Computed values

Si: the Si(001) surface with 3 Ge added, structure c9204f was studied in PBEsol, where its energy from the start equals 0.12 eV.